Task: estimate the DFT (PBE) result for VNbN2 (P3m1) (at the lattice parameters of TaNbN2).
Answer: DOS within ~0.2 eV of E_F 0.562 states/eV per atom and average band velocity magnitude at E_F 2.180 10⁵ m/s